First-principles data

With r2SCAN+rVV10, we obtain for Sc3HfRh4SbTe3 (P-42m, no. 111) a volume of 20 Å³ per atom.